Computed values

| Formula | Space group | Theory | Volume [Å³/atom] |
|---|---|---|---|
| Al4AsN3 | P-43m | PBE | 13 |